CH<sub>2</sub>C(O)CHC(CH<sub>2</sub>)O(ads) → CH<sub>2</sub>C(O)CHC(CH)O(ads) + H(ads) on Ru(0001) at a CO precoverage of 3.9 nm⁻², slab area 1.02 × 10⁻¹⁴ cm² per cell
functional: r2SCAN+rVV10//rev-vdW-DF2
remark: not checked against measurements
reaction energy (each species adsorbed separately): 0.38 eV